Calculated properties

r2SCAN+rVV10//rev-vdW-DF2 gives the CH2CHCHCH2O* + O* → CH2CHCCH2O* + OH* step on the (10-15) surface of Ru (remark: the same calculation in rev-vdW-DF2 missed its lab check) an activation energy relative to the separately adsorbed reactants of 1.95 eV.
RPBE//rev-vdW-DF2 predicts that the CH3C* + O* → CH2C* + OH* step on the (321) surface of Mo has an activation energy relative to the separately adsorbed reactants of 1.25 eV.